amorphous InGaZnO4, Zn atom (neighbours O at 1.96, 2.00, 2.01 and 2.07 Å; nearest metal In at 2.95 Å; 2.26 Å from the defect) at an O vacancy holding one H (charge 0; as H on metal; the missing O was bonded to 2 In, 1 Ga and 1 Zn; nearest metals Ga at 2.1 Å, In at 2.2 Å, Zn at 2.3 Å, In at 2.3 Å and Zn at 3.3 Å) | r2SCAN meta-GGA (remark: not checked against measurements; a learned potential made the glass; the structure isn't a minimum in HSE06; it may ionize in a larger cell; the isotropic part lacks core polarization; this form is never the stable one in HSE06) | A_iso(⁶⁷Zn) 22.1 MHz | principal ⁶⁷Zn HFCC (smallest in magnitude) 18.7 MHz | principal ⁶⁷Zn hyperfine coupling constant of intermediate magnitude 19.5 MHz | ⁶⁷Zn hyperfine coupling Azz (largest-magnitude principal value) 28.0 MHz